Computed values

Crystal  Symmetry  System  Theory  Result
MgPtIn  I4mm  -  DFT-r2SCAN  DOS within ~0.2 eV of EF 0.284 states/eV per atom; avg. Fermi velocity vF 9.054 10⁵ m/s
YRuSi  P4/nmm  (100) surface, 6.2 Å film  DFT-PBEsol  DOS within ~0.2 eV of EF 0.741 states/eV per atom
CaSc2Pd2(100) surface  P4/mbm  3.9 Å thin film  r2SCAN+SOC  DOS within ~0.2 eV of EF 1.045 states/eV per atom
BaAu2InBi(100) surface  I-4m2  7.0 Å thin film  r2SCAN+D3(BJ)-ATM+SOC  DOS within ~0.2 eV of EF 0.529 states/eV per atom